[r2SCAN meta-GGA] orthorhombic CuInHfSe₃ [#63]: bulk modulus = 37.0 GPa